DFT results

When cubic Laves phase LuFe2 is calculated with DFT-r2SCAN, the shear modulus μ is 26 GPa and the Young's modulus of elasticity is 71 GPa.